Calculated properties

Crystal; Symmetry; Theory; Bulk modulus B [GPa]
titanium vanadium nitride Ti3VN4; Pm-3m; r2SCAN meta-GGA; 289